DFT results

| formula | case | method | remark | result |
|---|---|---|---|---|
| glassy InGaZnO4 | O atom (bonded to 1 In, 1 Ga and 2 Zn; 2.92 Å from the defect) at an O vacancy (charge 0; the missing O was bonded to 3 In and 1 Zn; nearest metals In at 1.5 Å, In at 2.0 Å, In at 2.4 Å, Zn at 2.5 Å and Zn at 3.1 Å) | r²SCAN | such values missed their lab check; a learned potential made the glass | ¹⁷O quadrupole coupling constant (C_Q) 2.76 MHz; electric field gradient asymmetry parameter 0.57 |
| In-Ga-Zn oxide (amorphous, 2:1:1 metal atomic ratio) | O atom (neighbours Ga at 1.85 Å (which has 4 O), In at 2.14 Å (5 O), In at 2.16 Å (4 O), In at 2.62 Å (6 O); 2.67 Å from the defect) at interstitial H (charge -1; as H on metal; nearest metals In at 1.9 Å, In at 1.9 Å, In at 2.9 Å, Zn at 3.3 Å and Ga at 3.4 Å) | r²SCAN | such values missed their lab check; a learned potential made the glass; usually not the lowest form at this charge | ¹⁷O quadrupole coupling constant (C_Q) 3.99 MHz; electric field gradient asymmetry parameter 0.49 |
| amorphous In-Ga-Zn oxide (In:Ga:Zn = 4:2:3) | O atom (bonded to 2 In and 2 Zn; 3.34 Å from the defect) at an O vacancy holding one H (charge -1; as H on metal; the missing O was bonded to 2 In and 2 Ga; nearest metals In at 1.5 Å, Zn at 1.7 Å, In at 2.3 Å, Ga at 2.8 Å and Ga at 3.7 Å) | HSE06 on r2SCAN geometries | such values missed their lab check; a learned potential made the glass; metals trap two of the electrons, and in HSE06 such forms are almost never as stable as charge +1 | ¹⁷O quadrupole coupling constant (C_Q) -1.77 MHz |